DFT results

## LaWN3 [Pnma]
r²SCAN results
D_calc: 9.56 g/cm^3
energy relative to competing phases: 42 meV per atom
cohesive energy Ec: 6.43 eV/atom
total density of states (TDOS) at EF: 0.10 per eV per atom

## K2MgCrF6 [P4/mbm]
r2SCAN+U results
D_calc: 3.28 g/cm^3
energy relative to competing phases: 37 meV per atom

## ordered Rb0.2K0.8Cl [I4/m, no. 87]
r2SCAN+rVV10 results
D_calc: 1.99 g/cm^3
energy relative to competing phases: 44 meV per atom
cohesive energy Ec: 3.35 eV/atom

## RhPSe [Pca21]
PBE results
D_calc: 7.04 g/cm^3
energy relative to competing phases: -104 meV per atom
cohesive energy Ec: 4.61 eV/atom
lab value: RhPSe (pyrite type, P213): density = 7.26 g/cm³ (298 K, ordered, X-ray density)

## CoTaTe2 [P21/c, no. 14]
PBE results
D_calc: 8.38 g/cm^3
energy relative to competing phases: 9 meV per atom
cohesive energy Ec: 4.82 eV/atom
total density of states (TDOS) at EF: 0.50 per eV per atom

## KCuFeF6 [Cc, no. 9]
r²SCAN results
D_calc: 3.29 g/cm^3
energy relative to competing phases: 29 meV per atom
cohesive energy Ec: 4.10 eV/atom

## RuVO5 [Cc, no. 9]
r2SCAN+U results
D_calc: 5.29 g/cm^3
energy relative to competing phases: 28 meV per atom

## ZrSi (zirconium monosilicide) [Pnma, no. 62]
PBEsol results
D_calc: 5.74 g/cm^3
total density of states (TDOS) at EF: 0.29 per eV per atom
lab value: ZrSi (phase not stated): density = 5.56 g/cm³ (X-ray)

## PbTaS2 [P63/mmc, no. 194]
r2SCAN+rVV10 results
D_calc: 8.71 g/cm^3
energy relative to competing phases: -31 meV per atom
cohesive energy Ec: 5.42 eV/atom
total density of states (TDOS) at EF: 0.28 per eV per atom

## TaW3As [P4/nmm], no spin
r²SCAN results
D_calc: 16.30 g/cm^3
cohesive energy Ec: 7.09 eV/atom
total density of states (TDOS) at EF: 0.33 per eV per atom

## Na2LiBe3As3 [P3m1, no. 156]
r2SCAN+rVV10 results
D_calc: 3.22 g/cm^3
energy relative to competing phases: 18 meV per atom
cohesive energy Ec: 3.27 eV/atom

## NbBr2Cl3 [P63/mmc, no. 194]
optB86b-vdW results
D_calc: 2.98 g/cm^3
energy relative to competing phases: 62 meV per atom

## TlSr2MnO5 [Ima2]
r2SCAN+U results
D_calc: 6.83 g/cm^3
energy relative to competing phases: 31 meV per atom

## V2SI2 [I4/mmm, no. 139]
r2SCAN+rVV10 results
D_calc: 4.76 g/cm^3
energy relative to competing phases: 307 meV per atom
cohesive energy Ec: 3.91 eV/atom

## UTc2Sn [P63/mmc, no. 194]
PBE results
D_calc: 11.34 g/cm^3
cohesive energy Ec: 5.92 eV/atom
total density of states (TDOS) at EF: 1.08 per eV per atom

## SbSeI (antimony selenide iodide) [Pnma, no. 62]
r2SCAN+rVV10 results
D_calc: 5.67 g/cm^3
energy relative to competing phases: -42 meV per atom
cohesive energy Ec: 2.68 eV/atom
lab value: density = 5.8 g/cm³ (single crystal)